Calculated properties

SG4 run on hexagonal Ti-Sn compound Ti2Sn (P63/mmc, #194), Ag dopant on a Sn site, substitution level 1/12 (remark: doubtful: it includes the strain energy of another functional's geometry) finished: substitution energy = 1.75 eV
AM05 run on orthorhombic Ba-Cu-Ga compound Ba2CuGa7 (Cmm2, #35), Al dopant on a Ga site (site 2 of 5), substitution level 1/21 (remark: doubtful: it includes the strain energy of another functional's geometry) finished: substitution energy = 0.39 eV
LAK run on tetragonal Ca-Ir-Sn compound Ca2IrSn8 (P4/mmm, #123), Sr dopant on a Ca site, substitution level 1/8 (remark: doubtful: it includes the strain energy of another functional's geometry) finished: substitution energy = -0.19 eV
MACE-MPA-0 (machine-learned potential) run on monoclinic hafnium titanium carbide (Hf3TiC4) (C2/m, #12), Mg dopant on a Ti site, substitution level 1/6 finished: substitution energy = 3.24 eV
PBEsol run on Be2ZnSe3 (Cc), S substituting for Se (site 1 of 3), 1 in 18 finished: substitution energy = -0.45 eV
PET-OMAD-S (machine-learned potential) run on tetragonal Ag-Cu-Zn compound AgCu3Zn4 (P4/mmm, #123), Ga dopant on a Cu site (site 3 of 3), substitution level 1/12 finished: substitution energy = 0.22 eV
r2SCAN+D3(BJ) run on trigonal zirconium tin platinum sulfide (ZrSnPtS6) (P3m1, #156), Ta dopant on a Zr site, substitution level 1/4 finished: substitution energy = 2.03 eV
HSE06 run on orthorhombic Ba-Pt-Pd-Ga compound Ba2Pt3PdGa4 (C222, #21), Li dopant on a Ga site (site 2 of 3), substitution level 1/12 finished: substitution energy = 0.41 eV
mBEEF run on trigonal titanium molybdenum selenide (TiMo2Se6) (P3m1, #156), As dopant on a Se site (site 6 of 6), substitution level 1/24 (remark: doubtful: it includes the strain energy of another functional's geometry) finished: substitution energy = 1.47 eV
MACE-MPA-0 (machine-learned potential) run on tetragonal Y-Hf-Zn compound YHfZn2 (P4/mmm, #123), Li dopant on a Zn site, substitution level 1/16 finished: substitution energy = 0.94 eV
PBEsol run on trigonal tungsten aluminum carbide (WAlC2) (P3m1, #156), N dopant on a C site (next to 1 Al and 3 W), substitution level 1/18 finished: substitution energy = -1.62 eV
revTPSS run on monoclinic Pb5Se2Sn2Te5 (Cm, #8), Ge dopant on a Sn site (next to 3 Se and 3 Te), substitution level 1/6 (remark: doubtful: it includes the strain energy of another functional's geometry) finished: substitution energy = 0.78 eV
r2SCAN+rVV10 run on 2H-YCuO2 (P63/mmc), Na substituting for Cu, 1 in 8 finished: substitution energy = -1.19 eV
HSE06 run on rhombohedral molybdenum diboride, Sc dopant on a Mo site, substitution level 1/8 (remark: doubtful: it includes the strain energy of another functional's geometry) finished: substitution energy = -0.65 eV
HSE06 run on tetragonal hafnium tantalum niobium carbide (HfTaNbC3) (P4mm, #99), Ti dopant on a Ta site (site 2 of 2), substitution level 1/8 finished: substitution energy = -0.70 eV
r2SCAN+rVV10+SOC run on rhombohedral lead tin sulfide (PbSnS2) (R-3m, #166), Ga dopant on a Sn site, substitution level 1/8 (remark: doubtful: it includes the strain energy of another functional's geometry) finished: substitution energy = 0.46 eV
PET-OMat-S (machine-learned potential) run on rhombohedral Br12CSc7 (R3, #146), S dopant on a Br site (site 3 of 4), substitution level 1/24 finished: substitution energy = 0.34 eV
PBEsol run on Heusler Fe2MnSi, Pt dopant on a Fe site, substitution level 1/16 finished: substitution energy = 0.42 eV
PBEsol run on Rb4KH5 (R-3m), Ba substituting for Rb (site 2 of 2), 1 in 12 finished: substitution energy = 0.08 eV
vdW-DF3-opt2 run on trigonal calcium indium germanide (Ca3In4Ge2) (P31m, #157), Pb dopant on an In site (12-fold site), substitution level 1/12 (remark: doubtful: it includes the strain energy of another functional's geometry) finished: substitution energy = 0.35 eV
PBEsol run on layered perovskite Sr2RuO4 (I4/mmm), Cl substituting for O (next to 1 Ru), 1 in 20 finished: substitution energy = 1.47 eV
r2SCAN+SOC run on rhombohedral Ca-Mg-Zn compound Ca2Mg3Zn (R-3m, #166), Au dopant on a Zn site, substitution level 1/4 finished: substitution energy = -1.19 eV
PET-OMat-S (machine-learned potential) run on orthorhombic Ba-Pt-Ga compound Ba2Pt5Ga4 (Fmmm, #69), Cd dopant on a Ga site, substitution level 1/12 finished: substitution energy = 0.79 eV
PBEsol run on tetragonal Sr-Cu-Ga-Al compound SrCuGa2Al (I-4m2, #119), Au dopant on a Cu site, substitution level 1/5 finished: substitution energy = -0.81 eV